Computed values

Compound	Space group	System	experimental value	Theory	Remark	Result
ZrSiC2	R3m	-	-	GGA-PBEsol	-	directionally averaged hole effective mass (harmonic mean) 0.790 m_e
cubic hafnium dioxide	Fm-3m, #225	-	HfO2 (phase not stated): formation enthalpy = -1145 kJ/mol (298 K)	GGA-PBE	doubtful: it includes the strain energy of another functional's geometry	formation enthalpy -3.38 eV atom⁻¹
Nb4Mo6Mn5	P42/mnm	-	-	GGA-PBE	-	net magnetization 0.00 μ_B/atom
alpha-tungsten monoboride	I41/amd, #141	uniaxial [110] strain of -2%	-	r²SCAN	doubtful: the average over energy may be far from the value at the Fermi level itself, and can even change the other way	N(E) within ~0.2 eV of E_F 0.285 states/eV per atom
GaAl3P2As2	Pm	-1% biaxial strain in the (001) plane	-	GGA-PBE	-	lattice parameter a 5.552 Å; cell length b 3.936 Å; c-axis length 8.002 Å; calculated density 3.442 g/cc; average nearest-neighbour interatomic distance 2.397 Å; minimum first-shell distance around P 2.376 Å
orthorhombic MnCoPtNi	Imma, #74	(001) plane strained biaxially by -1%	-	GGA-PBEsol	-	net magnetization 1.33 μ_B/atom
NiAs-type molybdenum mononitride	-	uniaxial [1-100] strain of -3%	-	LAK	-	N(E) within ~0.2 eV of E_F 0.468 states/eV per atom; average electron speed at the Fermi level 6.982 10⁵ m/s
monoclinic In2Ga2PSbAs2	C2, #5	under 2 GPa	-	HSEsol	-	theoretical lowest direct bandgap 0.709 eV
trigonal TaSiC2	P3m1, #156	uniaxial [0001] strain of +0.75%	-	GGA-PBE	-	lattice parameter a 3.212 Å; c-axis length 16.78 Å; calculated density 7.744 g/cc; average nearest-neighbour interatomic distance 1.972 Å; minimum first-shell distance around Si 1.925 Å; longest Si bond length in the first coordination shell 1.983 Å
trigonal CdZnTe2	P3m1, #156	uniaxial [1-100] strain of +1.6%	-	GGA-PBEsol	-	lattice parameter a 4.468 Å; c-axis length 7.301 Å; calculated density 5.762 g/cc; average nearest-neighbour interatomic distance 2.682 Å; minimum first-shell distance around Cd 2.778 Å; longest Cd bond length in the first coordination shell 2.802 Å
tetragonal CoAl3	P4/mmm, #123	uniaxial [100] strain of +2.4%	-	GGA-PBE	-	c-axis length 7.413 Å; calculated density 4.049 g/cc; average nearest-neighbour interatomic distance 2.547 Å; minimum first-shell distance around Co 2.481 Å; longest Co bond length in the first coordination shell 2.820 Å; mean ε_trans -0.632 %
monoclinic K2AuF4	C2/m, #12	initial symmetry P2/c	-	GGA-PBEsol	-	ΔE relative to C2/m -0.01 meV/atom
rhombohedral La2GeCl2	R-3m, #166	-	-	rev-vdW-DF2	-	VRH shear modulus G 15.56 GPa; E_VRH 39.13 GPa; stiffness matrix element C11 77.56 GPa; stiffness matrix element C12 22.21 GPa; stiffness matrix element C13 14.03 GPa
rhombohedral Li5Cl4Br	R-3m, #166	-	-	GGA-PBEsol	-	volume per atom 16.9 Å^3/atom
Mg2SSe	P-4m2	-	-	AM05	-	volume per atom 24.5 Å^3/atom
cadmium(II) bromide	-	2D sheet, same cell size and shape as CdCl2	-	GGA-PBE	without LO-TO splitting	highest Γ-point phonon frequency 187 1/cm